## alpha-Al2O3 [R-3c], Ga on Al's site next to interstitial Cu, charge 0, spin 1/2, about C3 symmetry, nucleus: Cu with 1 Ga at 2.10 Å, 6 O at 2.12 to 2.17 Å and 1 Al at 2.28 Å, part of the defect, 2.1 Å from the atom with the most spin
PBEsol on HSE06 geometries results
remark: not checked against measurements; this charge is never the stable one
quadrupole coupling eQVzz/h of ⁶³Cu: -9.28 MHz

## otherwise hydrogen-covered (0001) face of GaN subjected to +3.0% strain parallel to the surface, reaction NH3(g) + CH3* → NH2* + CH4(g) (exchange with a surface group; the molecule's H atom bonds to the surface group's C atom, and the rest of the molecule stays on the surface) at a surface Ga atom, fractional H surface coverage 0.75, Ga-H at a neighbouring site, slab supercell with 1.11 nm² surface area per side
rev-vdW-DF2//r²SCAN+rVV10 results
remark: not checked against measurements
adsorption energy before reaction (negative if bound): -1.70 eV
reaction energy (from the separated reactants to the separated products): -0.56 eV
reaction energy (from the separated reactants to the adsorbed products, before desorption): -0.54 eV
desorption energy of the gaseous product: -0.03 eV